alpha-quartz SiO2 (space group #154), Ir_i, charge +2, spin 1/2, about C1 symmetry, nucleus: Ir with 5 O at 2.01 to 2.47 Å, part of the defect and with the most spin / PBEsol on HSE06 geometries (remark: transition-metal guests' couplings missed their lab check; much of the isotropic part may be the PAW potential's error; the PAW potential made test molecules' isotropic parts too large; the orbital term is left out, and may be large; the isotropic part lacks core polarization) / isotropic ¹⁹³Ir hyperfine coupling a 228 MHz